When AgKTe (P4/nmm) is calculated with r2SCAN+rVV10 (remark: without LO-TO splitting), the highest phonon wavenumber at q = 0 (without LO–TO splitting) is 138 1/cm.
We ran HSE06 on Ag₃PSe₄ (Pmn2₁) and found that its calculated lowest direct bandgap is 1.54 eV.
When KSn(OH)3 (R3) is calculated with r2SCAN+rVV10, the ΔH_f is -1.28 eV atom⁻¹.
In the lab, SrIn2O4 (tunnel structure, Pnma) shows a band gap of 3.6 eV. We ran DD-r2SCANH with spin-orbit coupling on SrIn2O4 (Fd-3m) and found that its calculated energy band gap is 4.46 eV.
We ran r2SCAN, averaged at 300 K on BNaO₅Zn₃ (P1) and found that its mean hole effective mass m_h* is 5.06 m0.
We ran HSE06 on HfS₅SeZr (Pm) and found that its calculated energy band gap is 1.07 eV.
When CMn₃PtTi₂ (P4/mmm) is calculated with r2SCAN, the calculated energy band gap is 0.00 eV.
When ClF₂HPb (P2₁/m) is calculated with r2SCAN, the clamped-ion permittivity ε_∞ computed with the r2SCAN functional is 3.60.
When MgSe₂Tl₂ (P4̄m2) is calculated with DD-r2SCANH with spin-orbit coupling, the calculated energy band gap is 1.30 eV.
We ran the Bethe-Salpeter equation (on r2SCAN's bands) on HfNO₂Y (R3m) and found that its S_1 exciton binding energy (BSE) is 0.494 eV, its energy of the first bright exciton relative to the lowest singlet exciton is 433 meV and its exciton singlet–triplet splitting is 33.7 meV.
We ran r2SCAN on Bi₂HgPb₂Te₅ (P3̄m1) and found that its calculated energy band gap is 0.77 eV.
When NiAs-type magnesium telluride is calculated with r2SCAN, the optical permittivity ε_opt is 7.59.